Calculated properties

formula	functional	result	lab value
güggenite (MgCu2O3)	r2SCAN meta-GGA	maximum local magnetic moment 0.56 μB; saturation magnetization 0.00 T; energy change from FM to the most stable non-FM ordering -115 meV per magnetic atom	ordered moment = 0.32 μB (for Cu, very low temperature)
rutile-type iron difluoride	r2SCAN meta-GGA	theoretical density 4.33 g/cm³; formation energy with respect to competing phases -39 meV per atom; cohesive energy (E_coh) 4.51 eV/atom	density = 4.28 g/cm³ (rutile), cohesive energy = 4.29 eV per atom (heats of formation)